Compound  Symmetry  Theory  Result
LiPdH  P4/mmm  PBEsol, quasi-harmonic to first order  mean linear thermal expansion at 300 K by PBEsol 21.4 10⁻⁶/K; mean Grüneisen parameter at 300 K by PBEsol 1.53; thermal pressure coefficient at 300 K by PBEsol 4.60 MPa/K
monoclinic TlBSe3  No. 9  r2SCAN+rVV10  static dielectric constant 19.8
cubic Y4As3Se  No. 221  DFT-r2SCAN  formation energy -1.92 eV per atom
tetragonal vanadyl arsenate  No. 85  r2SCAN+rVV10  density 4.17 g/cm³; energy above competing phases 8 meV/atom; cohesive energy 5.07 eV/atom
Be3B3C3N  P63/mmc  DFT-r2SCAN  formation energy -0.11 eV per atom
triclinic LiBeBO3  No. 2  DFT-r2SCAN  magnetic moment 0.00 μB per atom
rhombohedral AgSnSb3Te3  No. 160  r2SCAN+rVV10  formation energy -0.07 eV per atom
Ti2CO2 MXene  -  DFT-HSE06  theoretical band gap 0.80 eV